1. Ga2O3 in the amorphous state, Ga atom (neighbours O at 1.81, 1.84, 1.86 and 1.95 Å; H at 1.94 Å; nearest metal Ga at 3.18 Å; 1.94 Å from the defect) at interstitial H (charge 0; as H on metal; nearest metals Ga at 1.8 Å, Ga at 1.9 Å, Ga at 2.4 Å, Ga at 2.9 Å and Ga at 3.0 Å): HSE06 on r2SCAN geometries (remark: a learned potential made the glass; the structure isn't a minimum in HSE06; this form is never the stable one in HSE06) s-orbital spin population in the atom's PAW sphere -0.003 electrons, spin-up minus spin-down p occupancy of the atom's PAW sphere -0.003 electrons, d contribution to the atomic spin moment inside the PAW sphere 0.006 electrons
2. amorphous oxide with a metal composition of In:Ga:Zn = 5:1:6, O atom (neighbours Zn at 1.91 Å (which has 4 O), Zn at 1.97 Å (4 O), Zn at 2.01 Å (5 O), In at 2.30 Å (6 O); 2.37 Å from the defect) with the most spin in its sphere at interstitial H (charge 0; as H on metal; nearest metals Zn at 1.6 Å, Zn at 1.8 Å, Zn at 2.4 Å, Zn at 3.2 Å and Zn at 3.3 Å): HSE06 on r2SCAN geometries (remark: a learned potential made the glass; the structure isn't a minimum in HSE06; this form is never the stable one in HSE06) s-orbital spin population in the atom's PAW sphere 0.006 electrons, spin-up minus spin-down p occupancy of the atom's PAW sphere 0.261 electrons
3. low-density a-InGaZnO4 model with ρ = 5.53 g·cm⁻³, Zn atom (neighbours O at 1.82, 1.93 and 2.02 Å; nearest metal Zn at 2.54 Å; 3.91 Å from the defect) at an O vacancy holding one H (charge 0; as H on metal; the missing O was bonded to 3 In and 1 Ga; nearest metals Ga at 1.9 Å, In at 2.6 Å, In at 2.6 Å, In at 3.2 Å and Ga at 3.2 Å): HSE06 on r2SCAN geometries (remark: a learned potential made the glass; this form is never the stable one in HSE06) s-orbital spin population in the atom's PAW sphere 0.028 electrons, spin-up minus spin-down p occupancy of the atom's PAW sphere 0.053 electrons, d contribution to the atomic spin moment inside the PAW sphere 0.022 electrons
4. amorphous Ga-Zn oxide (Ga:Zn = 5:1), Ga atom (neighbours O at 1.89, 1.93, 1.94, 1.99 and 2.06 Å; nearest metal Zn at 2.69 Å; 3.8 Å from the defect) at an O vacancy (charge +1; the missing O was bonded to 3 Ga; nearest metals Ga at 1.6 Å, Ga at 1.7 Å, Ga at 2.6 Å, Ga at 3.3 Å and Ga at 3.4 Å): HSE06 on r2SCAN geometries (remark: a learned potential made the glass; the structure isn't a minimum in HSE06; this form is never the stable one in HSE06) s-orbital spin population in the atom's PAW sphere -0.001 electrons, spin-up minus spin-down p occupancy of the atom's PAW sphere -0.001 electrons, d contribution to the atomic spin moment inside the PAW sphere 0.000 electrons
5. a-In-Ga-O (cation ratio In:Ga = 1:5), In atom (neighbours O at 2.05, 2.12, 2.14, 2.19, 2.42 and 2.52 Å; nearest metal Ga at 2.95 Å; 4.65 Å from the defect) at an O vacancy (charge +1; the missing O was bonded to 3 Ga; nearest metals Ga at 1.7 Å, Ga at 1.8 Å, Ga at 2.3 Å, Ga at 2.7 Å and Ga at 3.4 Å): HSE06 on r2SCAN geometries (remark: a learned potential made the glass; the structure isn't a minimum in HSE06; this form is never the stable one in HSE06) s-orbital spin population in the atom's PAW sphere 0.002 electrons, spin-up minus spin-down p occupancy of the atom's PAW sphere 0.002 electrons, d contribution to the atomic spin moment inside the PAW sphere 0.001 electrons
6. amorphous oxide with a metal composition of In:Ga:Zn = 3:1:2, Zn atom (neighbours O at 1.96, 1.98, 2.02, 2.07 and 2.45 Å; nearest metal Ga at 2.93 Å; 2.88 Å from the defect) at interstitial H (charge 0; as H on metal; nearest metals Zn at 1.7 Å, In at 1.9 Å, In at 2.8 Å, Zn at 2.9 Å and Zn at 3.0 Å): LAK on r2SCAN geometries (remark: a learned potential made the glass; the structure isn't a minimum in HSE06; this form is never the stable one in HSE06) s-orbital spin population in the atom's PAW sphere -0.003 electrons, spin-up minus spin-down p occupancy of the atom's PAW sphere -0.002 electrons, d contribution to the atomic spin moment inside the PAW sphere 0.006 electrons
7. amorphous In-Zn oxide (In:Zn = 2:1), In atom (neighbours O at 2.12, 2.14, 2.16 and 2.17 Å; nearest metal In at 3.04 Å; 4.9 Å from the defect) with the most spin in its sphere at an O vacancy holding one H (charge 0; as H on metal; the missing O was bonded to 4 In; nearest metals In at 2.0 Å, In at 2.2 Å, In at 2.2 Å, In at 2.7 Å and Zn at 3.6 Å): HSE06 on r2SCAN geometries (remark: a learned potential made the glass; it may ionize in a larger cell; this form is never the stable one in HSE06) s-orbital spin population in the atom's PAW sphere 0.080 electrons, spin-up minus spin-down p occupancy of the atom's PAW sphere 0.049 electrons, d contribution to the atomic spin moment inside the PAW sphere 0.009 electrons
8. amorphous oxide with a metal composition of In:Ga:Zn = 2:1:1, O atom (neighbours Ga at 1.98 Å (which has 3 O), In at 2.17 Å (5 O), Zn at 2.17 Å (3 O), In at 2.21 Å (6 O); 2.8 Å from the defect) at an O vacancy holding one H (charge 0; as H on metal; the missing O was bonded to 3 In and 1 Zn; nearest metals Ga at 1.7 Å, In at 1.8 Å, In at 2.3 Å, Zn at 2.9 Å and In at 3.6 Å): r2SCAN (remark: a learned potential made the glass; this form is never the stable one in HSE06) s-orbital spin population in the atom's PAW sphere 0.008 electrons, spin-up minus spin-down p occupancy of the atom's PAW sphere 0.057 electrons